Computed values

Calculations on YSc$_2$InO in P4/mmm with r2SCAN yield a rigidity modulus of 55.9 GPa, a Young's modulus of 141 GPa, a Poisson's coefficient ν of 0.26, a density of 5.43 g/cm^3, a B of 97.5 GPa and a universal anisotropy of 0.34. Measurements on LiSrAlF6 (trigonal, P-31c) find a Young's modulus of 109 GPa (300 K) and a density of 3.45 g/cm³ (300 K). With r2SCAN, we obtain for LiSrAlF$_6$ in P2$_1$/c a rigidity modulus of 22.9 GPa, a Young's modulus of 59.0 GPa, a Poisson's coefficient ν of 0.29, a density of 3.65 g/cm^3, a B of 38.5 GPa and a universal anisotropy of 2.3. Calculations on Ca$_2$RhZn$_3$ in R-3m with r2SCAN yield a rigidity modulus of 33.1 GPa, a Young's modulus of 86.4 GPa, a Poisson's coefficient ν of 0.30, a density of 5.65 g/cm^3, a B of 73.4 GPa and a universal anisotropy of 0.42. Calculations on BaZn$_2$In$_2$ in I4/mmm with r2SCAN yield a rigidity modulus of 31.5 GPa, a Young's modulus of 77.4 GPa, a Poisson's coefficient ν of 0.23, a density of 6.56 g/cm^3, a B of 47.3 GPa and a universal anisotropy of 0.36. With r2SCAN, we obtain for ThAgAsO in P4/nmm a rigidity modulus of 59.5 GPa, a Young's modulus of 153 GPa, a Poisson's coefficient ν of 0.28, a density of 9.75 g/cm^3, a B of 113 GPa and a universal anisotropy of 0.34. Calculations on CaPd$_5$Ge$_2$ in Immm with r2SCAN yield a rigidity modulus of 43.6 GPa, a Young's modulus of 117 GPa, a Poisson's coefficient ν of 0.34, a density of 8.61 g/cm^3, a B of 120 GPa and a universal anisotropy of 0.56. With r2SCAN, we obtain for CsUO2(SeO3)Cl in P21/c a rigidity modulus of 8.5 GPa, a Young's modulus of 21.3 GPa, a Poisson's coefficient ν of 0.26, a density of 4.73 g/cm^3, a B of 11.5 GPa and a universal anisotropy of 4.0. Calculations on hexagonal perovskite Ba3DyRu2O9 with r2SCAN yield a rigidity modulus of 56.3 GPa, a Young's modulus of 148 GPa, a Poisson's coefficient ν of 0.31, a density of 6.99 g/cm^3, a B of 132 GPa and a universal anisotropy of 0.23. With r2SCAN, we obtain for Mo5B2P in I4/mcm a rigidity modulus of 131 GPa, a Young's modulus of 341 GPa, a Poisson's coefficient ν of 0.30, a density of 8.94 g/cm^3, a B of 290 GPa and a universal anisotropy of 0.22. Calculations on Mo$_2$NiP$_3$ in C2/m with r2SCAN yield a rigidity modulus of 106 GPa, a Young's modulus of 270 GPa, a Poisson's coefficient ν of 0.27, a density of 6.79 g/cm^3, a B of 197 GPa and a universal anisotropy of 0.60. With r2SCAN, we obtain for Sr3RhTiO7 (strontium rhodium titanium oxide) in I4mm a rigidity modulus of 83.1 GPa, a Young's modulus of 211 GPa, a Poisson's coefficient ν of 0.27, a density of 5.61 g/cm^3, a B of 153 GPa and a universal anisotropy of 0.06. With r2SCAN, we obtain for Na$_3$AuS$_2$ in R-3c a rigidity modulus of 15.3 GPa, a Young's modulus of 39.5 GPa, a Poisson's coefficient ν of 0.29, a density of 3.95 g/cm^3, a B of 29.9 GPa and a universal anisotropy of 0.67. Calculations on SrLa$_3$In$_2$ in Pmm2 with r2SCAN yield a rigidity modulus of 21.2 GPa, a Young's modulus of 53.8 GPa, a Poisson's coefficient ν of 0.27, a density of 5.98 g/cm^3, a B of 38.2 GPa and a universal anisotropy of 0.22. Calculations on C$_8$H$_5$NO$_6$ in C2/c with r²SCAN+rVV10 yield a rigidity modulus of 8.6 GPa, a Young's modulus of 22.0 GPa, a Poisson's coefficient ν of 0.29, a density of 1.69 g/cm^3, a B of 15.0 GPa and a universal anisotropy of 8.4. With r2SCAN, we obtain for Ti3Ni3PdAs4 in Pm a rigidity modulus of 64.8 GPa, a Young's modulus of 170 GPa, a Poisson's coefficient ν of 0.31, a density of 7.25 g/cm^3, a B of 146 GPa and a universal anisotropy of 0.12. Calculations on MnAlO$_4$ in I4$_1$md with r²SCAN+U yield a rigidity modulus of 108 GPa, a Young's modulus of 278 GPa, a Poisson's coefficient ν of 0.29, a density of 4.42 g/cm^3, a B of 221 GPa and a universal anisotropy of 1.7. Calculations on La$_2$ZnP in Cmcm with r²SCAN+rVV10 yield a rigidity modulus of 26.9 GPa, a Young's modulus of 70.1 GPa, a Poisson's coefficient ν of 0.30, a density of 5.54 g/cm^3, a B of 58.8 GPa and a universal anisotropy of 0.68. Calculations on ordered Ba$_{1.5}$Sr$_{0.5}$Sb in Immm with r²SCAN+rVV10 yield a rigidity modulus of 15.8 GPa, a Young's modulus of 39.8 GPa, a Poisson's coefficient ν of 0.26, a density of 4.93 g/cm^3, a B of 27.2 GPa and a universal anisotropy of 0.65. Measurements on WAl4 (Cm) find a density of 6.04 g/cm³ (X-ray). With r2SCAN, we obtain for WAl4 in Cm a rigidity modulus of 84.4 GPa, a Young's modulus of 207 GPa, a Poisson's coefficient ν of 0.23, a density of 6.12 g/cm^3, a B of 125 GPa and a universal anisotropy of 0.31. Calculations on LiMg$_2$Ga in Fm-3m with r2SCAN yield a rigidity modulus of 30.5 GPa, a Young's modulus of 74.7 GPa, a Poisson's coefficient ν of 0.22, a density of 2.87 g/cm^3, a B of 45.3 GPa and a universal anisotropy of 1.2. With r²SCAN+rVV10, we obtain for C$_{10}$H$_{12}$CdO$_8$ in C2/c a rigidity modulus of 8.8 GPa, a Young's modulus of 23.2 GPa, a Poisson's coefficient ν of 0.32, a density of 2.21 g/cm^3, a B of 20.8 GPa and a universal anisotropy of 1.7. With r²SCAN+rVV10, we obtain for BaY2Se3 in P-3m1 a rigidity modulus of 36.0 GPa, a Young's modulus of 91.8 GPa, a Poisson's coefficient ν of 0.28, a density of 5.69 g/cm^3, a B of 67.9 GPa and a universal anisotropy of 2.2. With r²SCAN+rVV10, we obtain for Bi$_3$InSe$_6$ in Cmc2$_1$ a rigidity modulus of 15.5 GPa, a Young's modulus of 42.0 GPa, a Poisson's coefficient ν of 0.35, a density of 7.08 g/cm^3, a B of 47.2 GPa and a universal anisotropy of 0.54. In experiments on TlS (R-3m), the bulk modulus is 47.5 GPa (α-NaFeO2 type (TlS II), polycrystal, 298 K, high-pressure X-ray diffraction). In experiments on TlS (tetragonal, I4/mcm), the density is 7.62 g/cm³. Calculations on TlS in R-3m with r²SCAN+rVV10 yield a rigidity modulus of 13.9 GPa, a Young's modulus of 38.3 GPa, a Poisson's coefficient ν of 0.37, a density of 7.94 g/cm^3, a B of 49.0 GPa and a universal anisotropy of 0.14.